Calculated properties

formula, case, functional, result
INT2 for Sc–O bond cleavage in Sc(OH)F(H2O)-OSc(OH)2(H2O) (Sc2O3 cluster model) by aqueous HF2⁻, "3 further explicit waters, etchant at 1 mol/L, a path on which the metal first binds the new group; at this point: with the bond whole and a new group other than water on the metal", B3LYP-D4/C-PCM, distance between the central Sc and the leaving O 2.147 Å
transition state in the aqueous cleavage of the Sc-O bond of Sc(OH)F(H2O)-OSc(OH)2(H2O) (a cluster model of Sc2O3) by acid hydrolysis with H3O⁺, "3 further explicit waters, etchant at 1 mol/L, hydrolysis; at this point: Sc-O breaks", B3LYP-D4/C-PCM, distance between the central Sc and the leaving O 2.997 Å; magnitude of the imaginary wavenumber 99 1/cm